Simulation summary

GFN1-xTB (tight binding) predicts that B5P3As2 (R3m, no. 160) (+2% (0001) biaxial strain) has a directionally averaged hole effective mass (harmonic mean) of 0.234 mₑ, an energy relative to the unstrained structure of 12.13 meV per atom and an average in-plane stress (tensile positive) of 7.497 GPa.

LAK predicts that SrGa2TiO6 (R32, no. 155) (at the lattice parameters of SrAl2TiO6) (remark: doubtful) has a directionally averaged hole effective mass (harmonic mean) of 1.865 mₑ.